Within r2SCAN+rVV10, an inhibitor layer of trimethoxy(propyl)silane (bound by Si(nPr)(OMe)3 → SiC5H13O2* + CH2O* + ½ H2) on W(110) (clean surface) (1.48 nm² cell, 0.7 molecules per nm²) is found to have an average Si-W bond length to the surface of 2.49 Å, an average O-W bond length to the surface of 2.19 Å, a mean Bader charge of the largest adsorbed fragment of a molecule of -0.38 e and a change in the cell's dipole moment from the uninhibited surface (positive if its positive end points outward) of 0.96 e Å.

Within HSE06, an O vacancy (charge +1; the missing O was bonded to 2 In and 2 Zn; nearest metals Zn at 2.0 Å, In at 2.1 Å, In at 2.4 Å, Zn at 2.8 Å and In at 3.4 Å) in amorphous In-Ga-Zn oxide (In:Ga:Zn = 2:1:3) (remark: not checked against measurements; a learned potential made the glass; it may ionize in a larger cell) is found to have an Eq − ½(E_(q−1) + E_(q+1)) (> 0: charge state q never stable) of 0.35 eV.

the second transition state in the aqueous cleavage of the Sc-O bond of Sc(OH)2(H2O)-OSc(OH)2(H2O) (a cluster model of Sc2O3) by HF with H3O⁺ (3 further explicit waters, etchant at 1 mol/L, its parts already together, a path on which the metal first binds the new group; at this point: Sc-O breaks) was studied in B3LYP-D4/C-PCM, where its length of the Sc–O bond to the leaving group equals 3.339 Å and its magnitude of the imaginary wavenumber equals 72 cm^-1.

wurtzite GaN with Gd on 33.3% of the cation sites ((0001) film at 0% biaxial strain, one quasi-random Ga32Gd16N48 cell) was studied in r2SCAN+rVV10 (remark: not checked against measurements), where its cell length a equals 3.404 Å and its lattice constant c equals 5.354 Å.

Within a mean-field microkinetic model on RPBE//rev-vdW-DF2 (worse than guessing on published processes), RhAl thermal ALD with alternating RhH(PF3)4 and Al(CH3)3 pulses, RhH(PF3)4 first, on RhAl(110) with mixed Al–Rh termination (doses: 10 Pa for 2 s then 100 Pa for 10 s, with 5 s purges) (remark: this model missed its lab check; growth from the precursor alone may be false; saturation is unsure, as dense layers rebuild the surface; no growth of RhAl, with solid C favoured; that may be false, as this functional puts deposition too far uphill; not yet steady) is found to have a net GPC (Al, 400 °C) of 0.033 atoms/nm² and a net GPC (Rh, 400 °C) of 0.00 atoms/nm².

a 5-layer stack of WS2 in AbA BcB CbC AcA CbC stacking (sites lettered from the bottom, anions in capitals) was studied in rev-vdW-DF2 (remark: not checked against measurements), where its interlayer distance between the facing atomic planes of layers 1 and 2 from the bottom equals 3.051 Å, its interlayer distance between the facing atomic planes of layers 2 and 3 from the bottom equals 3.055 Å, its interlayer distance between the facing atomic planes of layers 3 and 4 from the bottom equals 3.050 Å and its interlayer distance between the facing atomic planes of layers 4 and 5 from the bottom equals 3.051 Å.

Within GGA-PBEsol, La7Rh3 (P63mc) (r2SCAN structure) is found to have a ⟨vF⟩ of 1.99 ×10⁵ m/s.

S at the Σ7 (21-30)[0001] symmetric tilt grain boundary in hcp Ru (substituting for Ru, 1.64 solute atoms per nm²) was studied in r2SCAN + Landauer transport (remark: this method missed its lab check on pure metals' clean boundaries; may not be converged), where its ΔRA relative to the clean boundary equals 0.128 fΩ m², its ASR (area-specific resistance) equals 0.704 fΩ m², its mean electron reflectance equals 50.8 % and its area-normalized Landauer conductance equals 0.7216 ×10¹⁵ S/m².

a 2-atom Sn cluster on bare cubic TaN(100), distorted (lowest form found, unreacted with the surface) was studied in RPBE (remark: the same calculation in r2SCAN+rVV10 missed its lab check; a soft, vacancy-free slab, unlike the real crystal), where its binding energy per atom relative to isolated adatoms (positive = bound) equals 0.03 eV, its binding energy of one atom to the rest of the adsorbed cluster, relative to an isolated adatom (positive if bound) equals 0.05 eV and its Eb/n relative to isolated gas-phase atoms (positive = bound) equals 2.69 eV.

an isolated neutral C–Pb atom pair (lowest electronic state found, relative to the separate atoms) was studied in scalar-relativistic MP2 (remark: not checked against measurements), where its interaction energy at a separation of 0.3 Å equals 3181.7 eV, its interaction energy at a separation of 0.35 Å equals 2154.3 eV, its interaction energy at a separation of 0.4 Å equals 1512.1 eV, its interaction energy at a separation of 0.45 Å equals 1095.0 eV, its interaction energy at a separation of 0.5 Å equals 809.5 eV and its interaction energy at a separation of 0.6 Å equals 456.3 eV.

Within HSE06, an As-on-N substitution in β-Si3N4 (charge -3, spin 1/2, on the N site with 3 Si at a mean 1.74 Å, about C1 symmetry, nucleus: Si with 3 N at 1.78 to 1.84 Å and 1 As at 2.33 Å, 2.33 Å from the atom with the most spin) (remark: this charge is never the stable one; the isotropic part lacks core polarization) is found to have an eigenvalue of A(²⁹Si) closest to zero of -218 MHz, an intermediate-magnitude principal value of the ²⁹Si hyperfine tensor of -225 MHz and a ²⁹Si HF tensor principal value Aii (largest in magnitude) of -275 MHz.

Within r2SCAN + a Boltzmann size-effect model, vanadium boride (V3B4) (Immm, #71) ((100) top surface, current in that plane and perpendicular to [010], single crystal with fully diffuse surfaces) (remark: not checked against measurements; its bulk resistivity comes from a calculation that missed its lab check) is found to have a ρ(295 K) of a square wire, w = h = 5 nm of 29.3 μΩ-cm, a ρ(295 K) of a square wire, w = h = 10 nm of 19.8 μΩ-cm and a ρ(295 K) of a square wire, w = h = 20 nm of 15.0 μΩ-cm.